Calculated properties

formula & space group & system & method & remark & result \\
\hline
reaction Sc(acac)3(g) + 6 Al(C2H5)3(g) → Al3Sc(s) + 3 Al(C2H5)2(acac)(g) + 12 C2H4(g) + 6 H2(g) & - & acac: acetylacetonate & rev-vdW-DF2 & this method missed its lab check, putting depositions too far uphill & electronic contribution to the reaction energy 8.53 eV; ΔG_rxn (200 °C, each gas at 1 bar) -1.38 eV; ΔG_rxn (300 °C, each gas at 1 bar) -3.10 eV; ΔG_rxn (400 °C, each gas at 1 bar) -4.81 eV \\
amorphous In-Ga-Zn oxide (In:Ga:Zn = 3:1:1) & - & In atom (bonded to 5 O; to 4 O without the defect; 2.62 Å from the defect) at an O vacancy (charge 0; the missing O was bonded to 2 In and 1 Zn; nearest metals In at 2.0 Å, Zn at 2.1 Å, In at 2.6 Å, In at 2.7 Å and Ga at 3.4 Å) & HSE06 on r²SCAN geometries & such values missed their lab check, which had only other elements; a learned potential made the glass; it may ionize in a larger cell & nuclear quadrupole interaction constant C_Q(¹¹⁵In) -218 MHz \\
methylated amorphous SiO2 with 2.8 × 10¹⁴ Si-CH3/cm² and 1.4 × 10¹⁴ OH/cm² (SiOCH model) & - & reaction O-H* + Ru(cymene)(chd) → O-Ru(chd)(cymene·H)* (Ru(cymene)(chd) = (1,3-cyclohexadiene)(p-cymene)ruthenium) at a full inhibitor layer of bis(dimethylamino)dimethylsilane (bound by SiMe2(NMe2)2 + H* → SiC4H12N* + C2H7N; 0.7 per nm²), 1.45 nm² supercell & optB88-vdW//r²SCAN+rVV10 & not checked against measurements; an unconfirmed saddle; one patch of a glass that a learned potential made; the slab may have a lower form & transition-state energy relative to the separated reactants 0.55 eV; activation barrier from the adsorbed state 1.68 eV; transition-state destabilization by the inhibitor (positive if raised), inhibited minus uninhibited surface at their respective best sites 0.19 eV \\
oxygen vacancy (V_O) in amorphous indium gallium zinc oxide with In:Ga:Zn = 5:1:3 & - & mean value over samples & HSE06 (relaxed in HSE06) + transition-state theory with r²SCAN prefactors & a learned potential made the glass; not checked against measurements & activation energy of the defect diffusion coefficient, charge +2, 100–400 °C 1.40 eV \\
Si3N4 on the polar planes of Al0.25Ga0.75N & - & N atom (bonded to 1 H at 1.02 Å and 2 Si at 1.69 to 1.80 Å; 5.2 Å into the amorphous Si3N4 from the interface at the metal face (0001) of Al0.25Ga0.75N) in a stack & r²SCAN ΔSCF on HSE06 geometries & atoms' shifts narrowly missed their lab check; one small model of the interface; includes this model's interface dipole & EB − ⟨EB⟩ for N 1s (average taken inside the Al0.25Ga0.75N) 0.31 eV \\
ligand-exchange intermediate for MoO2I2(g) + Al(CH3)2Cl(g) → MoO2ClI(g) + Al(CH3)2I(g) & - & S = 0, new bonds formed and old bonds not yet broken & ωB97X-D3(BJ) & - & molar entropy at 298 K and 1 bar referenced to the isolated reactants -175.9 J/(mol K); Hirshfeld charge of the first reactant fragment 0.07 e \\
interstitial H near the amorphous-SiO2-on-amorphous-InGaZnO4 interface (model 2) & - & within amorphous InGaZnO4, 5.1 Å off interface 2, attached to 1 O in charge state q = +1, to 1 Ga in charge state q = -1, electron chemical potential at the VBM of a-InGaZnO4, H2 molecules as reference & r2SCAN meta-GGA & one site in one model; not checked against measurements & E_f (q = +1) -2.60 eV; E_f (q = -1) 3.15 eV \\
amorphous InGaO_x (In/Ga = 3/1) & - & In atom (bonded to 5 O and 1 H; to 6 O without the defect; 2.02 Å from the defect) at an O vacancy holding one H (charge +1; as H on metal; the missing O was bonded to 3 In and 1 Ga; nearest metals In at 2.1 Å, In at 2.4 Å, In at 2.5 Å, Ga at 3.2 Å and Ga at 3.4 Å) & r2SCAN meta-GGA & such values missed their lab check, which had only other elements; a learned potential made the glass; includes a lasting rearrangement of the glass; the sign means little, as η is near 1 & nuclear quadrupole interaction constant C_Q(¹¹⁵In) -125 MHz; electric field gradient asymmetry parameter 0.93 \\
the gas-phase dissociative electron attachment e⁻ + C2F5Br → CF2Br + CF3⁻ & - & parent molecule: bromopentafluoroethane & B2GP-PLYP-D3(BJ)//ωB97X-D3(BJ) & not checked against measurements & thermochemical threshold at 0 K 2.14 eV \\
Si(100)-(2×1) with NH2-Si-Si-H dimers, all oriented the same way along the row & - & reaction N-H* + HfCl4 → N-HfCl3* + HCl (first ligand exchange), 1.18 nm² surface cell & transition-state theory on r²SCAN+rVV10 & this method missed its lab check on barriers; a higher saddle may lie on the way; the products lie above the transition state & decadic logarithm of the rate per available site in 1/s, from the gas phase over the barrier, at 1 Torr and 400 °C 3.8; log10 k_ads→TS (k in s⁻¹) at 100 °C -2.1; log10 k_ads→TS (k in s⁻¹) at 200 °C 1.1; log10 k_ads→TS (k in s⁻¹) at 300 °C 3.1; log10 k_ads→TS (k in s⁻¹) at 400 °C 4.6 \\
CH3CH(CH2)OH/Rh(111) & - & - & rev-vdW-DF2 & this method missed its lab check & reaction energy to form it from the gases CH4, H2O and H2 1.83 eV \\
gaseous InMe3(NMe3) & - & name: trimethyl(trimethylamine)indium & ωB97M-V//ωB97X-D3(BJ) & - & energy change of the cation on relaxation from the neutral geometry -1.05 eV \\
aqueous cleavage of the Si-O bond of Si(OSi(OH)3)2(OH)-OSi(OH)3 (a cluster model of SiO2) by HF with H3O⁺ & - & associative mechanism, 3 additional explicit waters, preformed etchant complex at 1 mol/L & ωB97M-V/SMD//B3LYP-D4 & this method missed its lab check & effective activation Gibbs energy at 25 °C (maximum rise above the lowest preceding minimum, reactants included) 63.9 kJ mol⁻¹; log10 k (Eyring, per bond, k in s⁻¹, 25 °C, 1 M preassociated etchant) 1.6 \\
a 6-atom Ir cluster on Cu(111) & - & lowest form found, unreacted with the surface & r²SCAN+rVV10 & this method missed its lab check; a larger cell may hold a lower, longer shape; the program warned about an electronic state & energy cost of splitting off one atom as an isolated adatom 2.83 eV \\
Ru(PF2)(PF3)* dissociation into Ru(PF3)* and PF2* on Ru(0001) & - & - & r²SCAN+rVV10//rev-vdW-DF2 & the same calculation in rev-vdW-DF2 missed its lab check & ETS − EIS, with the adsorbed reactant as initial state 0.95 eV \\
NiSi2 & Fm-3m & free-standing 4.97 nm thick (111) film, 48 atomic layers, both faces Si-terminated and cut 0.78 Å above the next Ni layer, 300 K, current along [10-1], by projection on atomic spheres & r2SCAN meta-GGA & - & fraction of the ballistic conductance carried by layer 19 from the top (Si) 1.1 %; fraction of the ballistic conductance carried by layer 20 from the top (Ni) 4.0 %; fraction of the ballistic conductance carried by layer 21 from the top (Si) 1.1 %; fraction of the ballistic conductance carried by layer 22 from the top (Si) 1.1 %; fraction of the ballistic conductance carried by layer 23 from the top (Ni) 3.9 %; fraction of the ballistic conductance carried by layer 24 from the top (Si) 1.1 % \\
clean Mo(110) surface & - & dichlorobis(cyclopentadienyl)hafnium adsorbed, 10 Pa gas pressure, 1.12 nm² cell & transition-state theory on optB88-vdW//r²SCAN+rVV10 & not checked against measurements & log10(equilibrium coverage) of the molecularly adsorbed species at 250 °C, as a fraction of sites and with reactions neglected 0.0 \\
RP-structured Sr4Ti3O10 & - & (001) film at +2% biaxial strain, space group Aea2 & r²SCAN+rVV10 & not checked against measurements & fractional contribution of oxygen to the valence band edge 0.98; fraction of Ti character at the bottom of the conduction band 0.90; fraction of O character at the bottom of the conduction band 0.06 \\
C–F pair (neutral atoms, isolated) & - & lowest-energy state found, with respect to the isolated atoms & scalar-relativistic MP2 & not checked against measurements & interatomic potential energy U(r) at r = 0.05 Å 11172.2 eV; interatomic potential energy U(r) at r = 0.07 Å 7154.4 eV; interatomic potential energy U(r) at r = 0.1 Å 4288.9 eV; interatomic potential energy U(r) at r = 0.125 Å 3018.9 eV; interatomic potential energy U(r) at r = 0.15 Å 2215.1 eV; interatomic potential energy U(r) at r = 0.2 Å 1302.2 eV \\
amorphous In-Ga oxide (In:Ga = 2:1) & - & Ga atom (bonded to 4 O at 1.83 to 1.85 Å), defect-free, quenched sample 1 & LAK on r²SCAN geometries & such values missed their lab check; a learned potential made the glass & gallium-71 quadrupolar coupling C_Q -9.2 MHz \\
adsorbed MoO2Cl2 on clean CoSi2(111) with a Si–Co–Si triple layer as the outermost layer & - & adsorbed as the whole molecule, 0.91 per square nanometre & r²SCAN+rVV10 & not checked against measurements; partly dissociated, with a bond stretched by over 18% & energy of adsorption, negative when adsorption is favorable -3.44 eV \\
TiBe12 & I4/mmm, #139 & structure optimized with r2SCAN & r2SCAN meta-GGA & - & resistivity–mean free path product for transport along a, constant-λ approximation 16.7 ×10⁻¹⁶ Ω m²; product of bulk resistivity and electron mean free path for current along c, with constant mean free path 7.91 ×10⁻¹⁶ Ω m²; product of bulk resistivity and electron mean free path ρ0λ (constant λ, conductivity averaged over directions) 12.2 ×10⁻¹⁶ Ω m² \\
(Mg, Nb)-codoped w-GaN with Mg on 16.7% and Nb on 8.33% of cation sites & - & cell and ions relaxed to zero stress, single Ga36Mg8Nb4N48 SQS cell & r2SCAN meta-GGA & the same calculation in r2SCAN+rVV10 missed its lab check & ion-clamped dielectric constant perpendicular to c 5.61; ε∞,∥ 5.77 \\
monoclinic HfO2 & P21/c, #14 & boron interstitial, M_tot = 1 μ_B at q = +2, M_tot = 0 μ_B at q = +1, metastable state at q = +2 & HSE06 + one-dimensional multiphonon theory & one charge is never the lowest (negative U); other routes probably dominate; such values missed their lab check badly, and real capture can be far faster & direct nonradiative multiphonon electron capture cross section at T = 300 K, initial charge state +2 4.1e-17 cm²; direct nonradiative multiphonon electron capture cross section at T = 150 K, initial charge state +2 1.4e-17 cm²; direct nonradiative multiphonon electron capture cross section at T = 450 K, initial charge state +2 1.4e-16 cm²; electron capture coefficient Cn at 300 K by direct multiphonon capture, initial charge state +2 3.8e-10 cm³/s; Ea of the electron capture cross section around 300 K, defect initially in charge state +2 0.07 eV \\
O–F pair (neutral atoms, isolated) & - & lowest-energy state found, with respect to the isolated atoms & scalar-relativistic r²SCAN & not checked against measurements & interatomic potential energy U(r) at r = 0.07 Å 9408.6 eV; interatomic potential energy U(r) at r = 0.1 Å 5602.2 eV; interatomic potential energy U(r) at r = 0.125 Å 3926.3 eV; interatomic potential energy U(r) at r = 0.15 Å 2879.6 eV; interatomic potential energy U(r) at r = 0.2 Å 1715.5 eV; interatomic potential energy U(r) at r = 0.25 Å 1126.3 eV \\
clean Si(001)-2×1 & - & reaction Si2H6(g) → Si2H5* + H* (dissociative adsorption; Si2H5 goes to the Ge atom and H to the Si atom) at the two atoms of one dimer (bare Si and bare Ge), 2.36 nm² cell & transition-state theory on rev-vdW-DF2//r²SCAN+rVV10 & r2SCAN+rVV10 missed its lab check on barriers & decadic logarithm of the rate per available site in 1/s, from the gas phase over the barrier, at 1 Torr and 400 °C 2.4; decadic logarithm of the rate per available site in 1/s, from the gas phase over the barrier, at 1 Torr and 600 °C 2.1; decadic logarithm of the rate per available site in 1/s, from the gas phase over the barrier, at 1 Torr and 800 °C 2.0; decadic logarithm of the rate per available site in 1/s, from the gas phase over the barrier, at 1 Torr and 1000 °C 2.0; log10 k_ads→TS (k in s⁻¹) at 400 °C 8.8; log10 k_ads→TS (k in s⁻¹) at 600 °C 9.4 \\
amorphous In-Ga-Zn-O (In:Ga:Zn = 1:1:2) & - & O atom (bonded to 1 In, 2 Ga and 1 Zn; 3.15 Å from the defect) at interstitial H (charge -1; as H on metal; nearest metals Zn at 1.7 Å, Zn at 1.7 Å, Ga at 2.5 Å, Zn at 3.0 Å and Ga at 3.2 Å) & r2SCAN meta-GGA & not checked against measurements; a learned potential made the glass; usually not the lowest form at this charge; without the cell's charged background, about 0.2 eV higher per unit of positive charge; with the core hole its sign may differ & ΔEB(O 1s, initial state) with respect to the pristine-film O average 0.78 eV; O 1s BE shift (initial state only, same atom, defective minus pristine) -0.01 eV \\
AlN(10-10), with one F on each top Al and one H on each top N, after adsorbing 8.6 HF per nm² & - & 0.93 nm² surface cell & r²SCAN+rVV10 & a rebuilt layer, which a real surface needn't reach & total number of ruptured back bonds in the cell 8 \\
gaseous VO(OMe)3 & - & name: trimethoxooxovanadium & ωB97X-D3(BJ) & - & shortest centre–ligand V–O bond distance 1.559 Å; max. central atom-ligand distance d(V-O) 1.755 Å; smallest angle between two V–O bonds at the same V atom 108 deg; maximum O-V-O angle 111 deg \\
gas-phase dissociative ionization e⁻ + LiCp → Li + Cp⁺ + 2 e⁻ & - & - & PBE0-D3(BJ)//ωB97X-D3(BJ) & not checked against measurements & thermochemical threshold at 0 K 11.76 eV \\
amorphous In-Ga-Zn oxide (In:Ga:Zn = 4:2:3) & - & In atom (neighbours O at 2.07, 2.09, 2.16 and 2.39 Å; H at 1.82 Å; nearest metal Zn at 3.03 Å; 1.82 Å from the defect) at interstitial H (charge -1; as H on metal; nearest metals In at 1.8 Å, Ga at 2.3 Å, Ga at 2.7 Å, Zn at 2.8 Å and Zn at 3.0 Å) & HSE06 on r²SCAN geometries & such values missed their lab check, which had only other elements; a learned potential made the glass; usually not the lowest form at this charge & nuclear quadrupole interaction constant C_Q(¹¹⁵In) 255 MHz; electric field gradient asymmetry parameter 0.21 \\
low-density amorphous InGaZnO4 (5.53 g/cm³) & - & Zn atom (bonded to 4 O; 3.83 Å from the defect) at an O vacancy (charge 0; the missing O was bonded to 3 In; nearest metals In at 1.8 Å, In at 2.3 Å, In at 2.3 Å, Ga at 3.6 Å and Zn at 3.6 Å) & r2SCAN meta-GGA & not checked against measurements; a learned potential made the glass; with the core hole its sign may differ & ΔEB(Zn 1s, initial state) with respect to the pristine-film Zn average 0.22 eV; Zn 1s BE shift (initial state only, same atom, defective minus pristine) 0.04 eV \\